Calculated properties

formula, symmetry, theory, remark, enthalpy of formation [eV/atom]
InLaS₂, "R-3m, no. 166", DFT (PBEsol), -, -0.72
Sn₈GePb₇, "P-4, no. 81", mBEEF, doubtful: it includes the strain energy of another functional's geometry, 0.07
TiTa₄Mn₅, "P4/mmm, no. 123", r2SCAN-L, -, -0.27
Ti₄InAs₃, "P6₃/mmc, no. 194", MACE-MPA-0 (machine-learned potential), -, -0.65